We ran HSE06@PBE on ordered In$_{0.5}$Al$_{0.5}$P [P-4m2, no. 115] (+1.6% biaxial strain in the (001) plane) and found that its theoretical minimum direct band gap is 2.272 eV. Experimentally, In0.5Al0.5P (alloy, F-43m) has a smallest direct gap of 2.61 eV (film, 6e+17 carriers per cm³, p-type cladding layer in laser structure, photoreflectance).
We ran optB88-vdW on Ag5CdSn2 [Pmm2] (+2% uniaxial strain along [100]) and found that its electronic DOS in a window of about ±0.2 eV centered on the Fermi energy is 0.271 states/eV per atom.